First-principles data

We ran r2SCAN meta-GGA on Ra2BaTiO5 (C2/m) and found that its bulk modulus is 79 GPa, its shear modulus is 39 GPa and its Young's modulus is 101 GPa.